Computed values

At the DFT-PBE level, rhombohedral Y4LaN5(11-20) in R-3m (t_film = 7.0 Å) shows an electron affinity of 1.8 eV.
According to DFT-PBEsol, rhombohedral Al2NP(11-20) in R3m (t_film = 3.5 Å) has an electron affinity of 3.3 eV.
At the DFT-PBE level, rhombohedral SiGe(0001) in R-3m (film thickness: 19.4 Å, termination: H) shows an electron affinity of 3.8 eV.
At the PBE+D3(BJ) level, tetragonal AlGa2P3(100) in I-4m2 (t_film = 7.7 Å) shows an electron affinity of 4.3 eV.
At the HSE06@PBE level, 4H-SiC(10-10) (film thickness: 5.4 Å, termination: H) shows an electron affinity of 1.5 eV.
At the DFT (LDA) level, an isolated sheet of 2H-SnS2 (2-layer) shows an electron affinity of 5.6 eV. In experiments on SnS2 (P-3m1), the electron affinity is 4.16 eV (single crystal, 300 K, slight surface contamination, possible band bending, XPS and IPES).
At the LAK level, NaCl-type LiI(001) (t_film = 11.8 Å) shows an electron affinity of 1.1 eV. In experiments on LiI (Fm-3m), the electron affinity is 1.4 eV.
At the DFT-PBEsol level, thortveitite-type In2Si2O7(110) (t_film = 5.2 Å) shows an electron affinity of 5.4 eV.
At the HSE06@PBE level, an isolated sheet of PbSe shows an electron affinity of 3.0 eV.
According to SCAN, an isolated sheet of hexagonal GaInSe2 in P63mc (3-layer) (remark: doubtful) has an electron affinity of 4.2 eV.
According to DFT (LDA), monoclinic Zn2Li3SbO6(010) in C2/m (t_film = 9.0 Å) has an electron affinity of 3.5 eV.
At the DFT (LDA) level, an isolated sheet of rhombohedral WSSe in R3m (3-layer) (remark: doubtful) shows an electron affinity of 5.3 eV.
According to PBE+D3(BJ), an isolated sheet of monoclinic Hf3S5Se in Cm (2-layer) has an electron affinity of 5.2 eV.
At the PBEsol+D3(BJ) level, an isolated sheet of CdI2-type SnSe2 (1-layer slab) shows an electron affinity of 5.3 eV. As measured, SnSe2 (P-3m1) has an electron affinity of 5.18 eV (n-type).
According to PBE0@PBE, the (010) face of alumotantite (TaAlO4) (t_film = 11.3 Å) has an electron affinity of 2.7 eV.
At the DFT-PBEsol level, hexagonal PbHCl(11-20) in P63/mmc (t_film = 5.9 Å) shows an electron affinity of 3.6 eV.